crystal, symmetry, case, functional, result
C8NbSi2Ti4W, Pm, -, HSE06, mean density of states in a window of roughly ±0.4 eV centred on EF 0.180 states/eV per atom
V2MoO8, C2/m, at 4 GPa, LDA, mean density of states in a window of roughly ±0.4 eV centred on EF 0.168 states/eV per atom
V4Nb2MoWTe16, Amm2, -, HSE06, mean density of states in a window of roughly ±0.4 eV centred on EF 0.289 states/eV per atom; electron spin polarization in an energy window around EF 23.44 %; highest spin magnetic moment among all atomic sites 1.678 μB
AlGaNb2Zr2, Imma, -, PBEsol, mean density of states in a window of roughly ±0.4 eV centred on EF 0.853 states/eV per atom; energy relative to the P4/nmm ordering 2.846 meV per atom